Crystal & Symmetry & System & Method & Result \\
\hline
Cd8Zn3PtTe12 & P1 & spin-paired calculation & r2SCAN+rVV10 & computed band-gap energy 0.17 eV \\
Au9Sn(31-1) surface & C2/m & - & r2SCAN & ΔE_ads of undissociated H2O at the r²SCAN level -0.25 eV \\